Simulation summary

HSE03 run on La8RuIrPt2 [P2/m], neutral interstitial Ru, 24 atoms per supercell finished: electronic DOS in a window of about ±0.4 eV centered on the Fermi energy = 0.751 states/eV per atom
HSE06 run on A15 triniobium aluminide, Y incorporated on the Nb sublattice, 1/24 substitution finished: electronic DOS in a window of about ±0.4 eV centered on the Fermi energy = 0.824 states/eV per atom
HSE06 run on CaRh6As4 [P-6m2], Bi incorporated on the As sublattice (9-fold site), 1/12 substitution finished: electronic DOS in a window of about ±0.4 eV centered on the Fermi energy = 0.351 states/eV per atom
OFR2 run on Nb8AsP7 [Cmm2], neutral As-on-P antisite (site 4 of 4), 32 atoms per supercell finished: electronic DOS in a window of about ±0.4 eV centered on the Fermi energy = 0.276 states/eV per atom
LDA run on SnSi3C2Ge2 [Pm], neutral Sn-on-Si antisite (site 5 of 6), 32 atoms per supercell finished: electronic DOS in a window of about ±0.4 eV centered on the Fermi energy = 0.086 states/eV per atom
HSE06 run on Mg3Cu8Zn [Cm], Ag substituting for Cu (site 3 of 4), 1 in 24 finished: electronic DOS in a window of about ±0.4 eV centered on the Fermi energy = 0.292 states/eV per atom
optPBE-vdW run on AuAl [I4/mcm], Si substituting for Al, 1 in 16 finished: electronic DOS in a window of about ±0.4 eV centered on the Fermi energy = 0.256 states/eV per atom
r2SCAN run on CaV3O8 [C2/m] finished: electronic DOS in a window of about ±0.4 eV centered on the Fermi energy = 0.133 states/eV per atom, spin polarization P close to the Fermi level = 98.02 %, maximum site-projected spin moment = 0.794 Bohr magnetons
WC run on Sc2Zn2Si [C2/m] finished: electronic DOS in a window of about ±0.4 eV centered on the Fermi energy = 0.668 states/eV per atom
HISS run on K2Sc2Bi2Se [I4/mmm], neutral vacant Sc site, 35 atoms per supercell (remark: doubtful: the cell, or its vacuum, may be too small for this result) finished: electronic DOS in a window of about ±0.4 eV centered on the Fermi energy = 0.241 states/eV per atom
HSE06 run on Ti6CrMn3Ir2 [Amm2] finished: electronic DOS in a window of about ±0.4 eV centered on the Fermi energy = 0.211 states/eV per atom, spin polarization P close to the Fermi level = -49.84 %, maximum site-projected spin moment = 3.164 Bohr magnetons
r2SCAN+SOC run on La2Ga2Sn [P4/mbm], neutral Sn vacancy, 30-atom cell finished: electronic DOS in a window of about ±0.4 eV centered on the Fermi energy = 0.640 states/eV per atom